DFT results

gas-phase reaction InCp + HF → InF + CpH / ωB97M(2)//PBE0-D3(BJ) (remark: not checked against measurements) / enthalpy change of the reaction at 298 K: 16.8 kJ mol⁻¹
gas-phase reaction GaMe2(O2CH) → GaHMe2 + CO2 / ωB97M(2)//PBE0-D3(BJ) (remark: not checked against measurements) / enthalpy change of the reaction at 298 K: 111.9 kJ mol⁻¹
the gas-phase reaction HfCp2Cl2 + Si(OH)2(OSiH3)2 → Hf(OSi(OH)(OSiH3)2)CpCl2 + CpH, second reactant: a molecular model of a geminal silanol; surface modeled: silica / PBE0-D3(BJ)//ωB97X-D3(BJ) (remark: not checked against measurements) / ΔH of reaction at 298 K: -20.7 kJ mol⁻¹
ligand redistribution MoCl4(g) + BH3(g) → MoHCl3(g) + BH2Cl(g) / ωB97M-V//ωB97X-D3(BJ) (remark: not checked against measurements) / ΔH of reaction at 298 K: -0.7 kJ mol⁻¹ / reaction Gibbs energy Δ_rG at 100 °C and 1 bar: -11.1 kJ mol⁻¹ / reaction Gibbs energy Δ_rG at 200 °C and 1 bar: -14.2 kJ mol⁻¹ / reaction Gibbs energy Δ_rG at 300 °C and 1 bar: -17.4 kJ mol⁻¹ / reaction Gibbs energy Δ_rG at 400 °C and 1 bar: -20.7 kJ mol⁻¹
gas-phase reaction Ge(NEt2)4 + H2O → Ge(NEt2)3(OH) + HNEt2 / r²SCAN-D4//PBE0-D3(BJ) (remark: not checked against measurements) / enthalpy change of the reaction at 298 K: -34.5 kJ mol⁻¹
the gas-phase protolysis CoCp2 + N2H4 → Co(NH2NH)Cp + CpH / ωB97M-V//ωB97X-D3(BJ) (remark: this method missed its lab check on transition metals' reaction enthalpies) / ΔH of reaction at 298 K: 97.4 kJ mol⁻¹ / reaction Gibbs energy Δ_rG at 100 °C and 1 bar: 89.0 kJ mol⁻¹ / reaction Gibbs energy Δ_rG at 200 °C and 1 bar: 86.5 kJ mol⁻¹ / reaction Gibbs energy Δ_rG at 300 °C and 1 bar: 84.1 kJ mol⁻¹ / reaction Gibbs energy Δ_rG at 400 °C and 1 bar: 81.6 kJ mol⁻¹
gas-phase reaction Si(NEtMe)4 + H2O → Si(NEtMe)3(OH) + HNEtMe / ωB97M-V//PBE0-D3(BJ) (remark: not checked against measurements) / enthalpy change of the reaction at 298 K: -36.6 kJ mol⁻¹ / Δ_rG (298 K, 1 bar): -53 kJ mol⁻¹ / Δ_rG (500 K, 1 bar): -65 kJ mol⁻¹ / Δ_rG (700 K, 1 bar): -76 kJ mol⁻¹
gas-phase reaction CH3C(CH2)NCCH2 → CH3CCH2 + CH2CN / ωB97M(2)//PBE0-D3(BJ) (remark: not checked against measurements) / molar reaction enthalpy at 298 K: 278.6 kJ mol⁻¹
gas-phase reaction Al(C2H5)2(EtCp) → Al(C2H5)(EtCp) + C2H5 / r²SCAN-D4//PBE0-D3(BJ) (remark: not checked against measurements) / molar reaction enthalpy at 298 K: 271.5 kJ mol⁻¹
gas-phase reaction SiH3(NEtMe) → SiH4 + MeN=CHMe / ωB97M(2)//PBE0-D3(BJ) (remark: not checked against measurements) / enthalpy change of the reaction at 298 K: 115.0 kJ mol⁻¹
the gas-phase reaction SiPh(OMe)3 + NH3 → SiPh(NH2)(OMe)2 + MeOH / CCSD(T)//PBE0-D3(BJ) (remark: not checked against measurements) / enthalpy change of the reaction at 298 K: 49.1 kJ mol⁻¹
gas-phase reaction chd → cyclo[CH2CHCHCHCHCH] + H, chd: 1,3-cyclohexadiene / ωB97M-V//PBE0-D3(BJ) / molar reaction enthalpy at 298 K: 312.2 kJ mol⁻¹
the gas-phase reaction RuO4 + Si(OSiH3)3 → RuO3 + Si(O)(OSiH3)3, second reactant: a molecular model of an E′ centre, which is a threefold Si with an unpaired electron; surface modeled: silica / PBE0-D3(BJ)//ωB97X-D3(BJ) (remark: not checked against measurements; the pair has a much lower bound form, so the molecule may stay on the site instead) / ΔH of reaction at 298 K: -112.5 kJ mol⁻¹
the gas-phase reaction Al(CH3CH(CH2)CH3)2F → Al(CH3CH(CH2)CH3)(CH3)F + CH3CHCH2 / CCSD(T)//PBE0-D3(BJ) (remark: not checked against measurements) / molar reaction enthalpy at 298 K: 75.4 kJ mol⁻¹
protolytic ligand substitution of NbCl5(g) with HN(CH3)2(g) that produces Nb(N(CH3)2)Cl4(g) and releases HCl(g) / PBE0-D3(BJ)//ωB97X-D3(BJ) (remark: the same calculation in ωB97M-V missed its lab check on transition metals' reaction enthalpies) / ΔH of reaction at 298 K: -4.1 kJ mol⁻¹
addition WO2Cl2(g) + NH3(g) → W(NH2O)(OH)Cl2(g) / r²SCAN-D4//ωB97X-D3(BJ) (remark: not checked against measurements; strong spin-orbit coupling is left out) / ΔH of reaction at 298 K: 296.9 kJ mol⁻¹